{"formula": "Na3Sr2Cl7", "sg": "Cm, No. 8", "case": "spin-unpolarized", "xc": "r2SCAN+rVV10", "heat of formation [eV/atom]": -2.52}